DFT results

Task: estimate the r2SCAN+rVV10 result for Al4 Ba1 Te7 in Pc.
Answer: E<sub>f</sub> -0.81 eV/atom

Q: What does r2SCAN give for Fe7 N2 Sn1 in P4/mmm?
A: The average Bader charge of Fe is 0.45 e, the average Bader charge of Sn is -0.05 e and the average Bader charge of N is -1.53 e.